## ordered Mg0.25Zn0.75O (#31), oxygen 1s core state, reference: IrO2, in space group 136
DFT-r2SCAN results
electron binding energy with the valence band edge E_v taken as zero: 528.70 eV
BE shift: -1.30 eV
initial-state component of the XPS chemical shift: -2.99 eV
final-state part of the XPS binding energy shift: 1.70 eV